Within LAK on r2SCAN geometries, an O atom (bonded to 2 In and 2 Zn; 3.26 Å from the defect) at an O vacancy (charge 0; the missing O was bonded to 3 In; nearest metals In at 1.8 Å, In at 2.3 Å, In at 2.3 Å, Ga at 3.6 Å and Zn at 3.6 Å) in reduced-density amorphous InGaZnO4 (ρ = 5.53 g cm⁻³) (remark: such values missed their lab check; a learned potential made the glass) is found to have a quadrupole coupling C_Q of ¹⁷O of -1.65 MHz.